Calculated properties

With PBEsol+D3, we obtain for orthorhombic potassium mercury indium selenide (KHg<sub>2</sub>InSe<sub>4</sub>) (I222, no. 23) a hole effective mass (harmonic mean over directions) of 0.606 m0.